orthorhombic MnPbSn (Ima2) by r2SCAN (remark: doubtful: it includes the strain energy of another functional's geometry) => energy of mixing from MnSn2 and MnPb2 in the I4/mcm structure 40.40 meV/atom
tetragonal Mo3Nb2Ti (P4/mmm) by HSE06 => density of states within about 0.2 eV of the Fermi level 0.943 states/eV per atom
tetragonal AgInSn2 (P4/mmm), (110) face, 4.7 Å film by PBEsol => work function 4.4 eV
tetragonal Pd7V (I4/mmm), (100) face, 3.9 Å film by HSE06 => work function 4.7 eV